At the r²SCAN level, the (11-20) surface of TiNbN2 (space group P-6m2) (7.3 Å film) shows a work function of 4.06 eV. According to HSE03, an atomically thin sheet of trigonal InGaSe2 (space group P-3m1) (2 layers thick) has an ionization energy of 5.84 eV. At the PET-OMat-S (machine-learned potential) level, trigonal TaWMoP3 (space group P3m1) shows an elastic constant C44 of 181.1 GPa. At the PBEsol level, monoclinic Ag10SbPS8 (space group Cm) shows a calculated band gap of 0.70 eV.